DFT results

Task: estimate the r2SCAN+rVV10 result for the (100) surface of cubic RhLiO2.
Answer: IE (semilocal DFT) 4.42 eV and EA (semi-local DFT) 2.57 eV

Q: What does DFT-r2SCAN give for the (02-21) surface of PbSn15S32 (R-3m)?
A: The surface energy σ is 0.38 J m⁻².

Q: What does DFT-r2SCAN give for Th3YN (Pm-3m)?
A: The V/N is 26.4 A^3/atom.

Q: What does the study of adsorption in HSE06+D4 (starting from r2SCAN's structures) give for the (10-11) surface of AlRh4Si3 (R3) (remark: on one of two sides that nearly tie)?
A: The E_ads(S) from HSE06+D4 is -1.34 eV and the HSE06-D4 adsorption energy of H relative to that of S is 1.14 eV.

When Zr2Co (I4/mcm) is measured, the band gap is 0 eV (a metal, no gap).
Q: What does DFT-r2SCAN give for Zr2Co (Fd-3m)?
A: The calculated band gap E_g is 0.00 eV.

Task: estimate the r2SCAN, against HSE06's band edges result for Ge at the Ga position (Ge_Ga) in Ga6Sr5O14 (P21/c).
Answer: E_C − E_D 0.60 eV, defect acceptor level above the valence band edge 4.23 eV and deepest defect level measured from the nearest band edge 0.60 eV

Task: estimate the DFT-r2SCAN result for WPa4Sr7F44 (P1) (remark: the magnetic order is undecided).
Answer: largest atom-resolved magnetic moment 0.57 μ_B, spontaneous magnetization 0.03 T and energy advantage of parallel spin alignment over the best alternative arrangement 0.0 meV per magnetic atom

Q: What does DFT-r2SCAN give for the (111) surface of Ru13Mn3 (Amm2)?
A: The surface energy σ is 2.36 J m⁻².

Task: estimate the r2SCAN+U result for CuGd3O6 (P-1).
Answer: net magnetic moment μ 0.00 μB per atom

Task: estimate the r2SCAN+rVV10, against HSE06's band edges result for an interstitial Cl atom (Cl_i) in GaAgTeSe (I212121).
Answer: E_C − E_D 0.62 eV, defect acceptor level above the valence band edge 0.70 eV and deepest defect level measured from the nearest band edge 0.62 eV

Q: What does DFT-HSE06 give for MnHgCl4 (R-3m)?
A: The calculated smallest valence-to-conduction band separation at the same k-point is 3.39 eV and the calculated SOC-corrected band gap is 3.39 eV.

Task: estimate the an optimally tuned hybrid (PBE-based) result for beta-NaFeO2-type ZnGeN2.
Answer: tuned short-range Hartree–Fock exchange fraction 22.3 % and quadratic spread of the Wannier function used to tune the functional 1.44 Å²